Calculated properties

We ran PBE on SrRuO3 (space group #62) (+4.5% [010]/[001] shear strain) and found that its N(E) within ~0.4 eV of E_F is 0.468 states/eV per atom, its spin polarization near the Fermi level is -32.53 % and its highest spin moment of any atom is 1.363 μB. In experiments on unstrained SrRuO3 (perovskite, Pnma), the ordered moment is 1.4 μB (for Ru, neutron diffraction).
When FePdB (space group Cm) is calculated with PBE, the N(E) within ~0.4 eV of E_F is 0.665 states/eV per atom, the spin polarization near the Fermi level is -43.38 % and the highest spin moment of any atom is 2.443 μB.